Simulation summary

CdInGaSe4 [I-4] was studied in LDA, where its energy of formation equals -0.56 eV per atom. Within PBEsol+D3(BJ), AgInSe2 [P4/nmm] is found to have a density of states within about 0.2 eV of the Fermi level of 0.290 states/eV per atom. Mn2Cu3 [C2/m] was studied in PET-OMat-S (machine-learned potential), where its volume equals 12.6 Å³ per atom. Within PBEsol, Zr2PtZn [P4mm] is found to have a density of states within about 0.4 eV of the Fermi level of 0.591 states/eV per atom. Within PBEsol, In2BiTe3 [P-3m1] is found to have a lattice constant a of 4.414 Å, a lattice constant c of 10.93 Å, a density of 7.397 g/cm³, a mean distance to the nearest neighbour of 3.118 Å and a shortest distance between two atoms of 3.084 Å. The (11-20) surface of α-GeTe [R3m] (12.7 Å film) was studied in PBE, where its mean distance to the nearest neighbour equals 2.809 Å, its distance between the film's outermost nuclei equals 10.81 Å and its shortest distance between two atoms equals 2.788 Å. In experiments on MgO (Fm-3m), the electron affinity is 1.2 eV. A (001) slab of rock-salt MgO (4.2 Å slab) was studied in PBE, where its electron affinity equals 1.98 eV. Within SevenNet-l3i5 (machine-learned potential), Na2ZnHfO4 [C2/m] is found to have a volume of 11.9 Å³ per atom.